Simulation summary

Within r²SCAN, the (110) CuTiHf surface (space group P4/nmm, #129) (6.5 Å thin film) is found to have an average nearest-neighbor distance ⟨d$_{NN}$⟩ of 2.617 angstrom, a slab thickness between the outermost nuclei of 4.358 angstrom and a separation of the closest pair of atoms of 2.538 angstrom.